C in Fd-3m, Ti on C's site, charge +1, spin 1/2, about C1 symmetry, nucleus: C with 4 C at 1.53 to 1.55 Å, 3.63 Å from the atom with the most spin
functional: DFT-HSE06
isotropic ¹³C hyperfine coupling a: 6.23 MHz
axial ¹³C hyperfine coupling b (A∥ = a + 2b): 2.50 MHz
net spin on the atom (in its Voronoi cell): 0.016 electrons
net s spin on the atom (in its PAW sphere): 0.001 electrons
net p spin on the atom (in its PAW sphere): 0.011 electrons

4H-SiC, aluminum–oxygen complex (Al_Si–O_C), 4H polytype, charge 0, spin 1/2, on the hexagonal site of C and the quasi-cubic site of Si, about C1 symmetry, nucleus: C with 4 Si at 1.85 to 1.88 Å, 1.85 Å from the atom with the most spin
functional: DFT-HSE06
isotropic ¹³C hyperfine coupling a: 3.87 MHz
axial ¹³C hyperfine coupling b (A∥ = a + 2b): 3.67 MHz
net spin on the atom (in its Voronoi cell): 0.041 electrons
net s spin on the atom (in its PAW sphere): 0.001 electrons
net p spin on the atom (in its PAW sphere): 0.009 electrons